According to r2SCAN+U+rVV10, MoOBr2 in C2/m has a volume of 22.8 Å³/atom.
At the DFT (r2SCAN) level, MgZr<sub>8</sub>Pb<sub>3</sub>C<sub>6</sub> in P6<sub>3</sub>/mcm shows a volume of 16.8 Å³/atom.
At the DFT (r2SCAN) level, Lu<sub>2</sub>Fe<sub>3</sub>Co<sub>4</sub>B<sub>3</sub> in P6/mmm shows a volume of 11.5 Å³/atom.
At the hybrid DFT (HSE06) level, LaCu2O4 in C2/c shows a volume of 12.0 Å³/atom.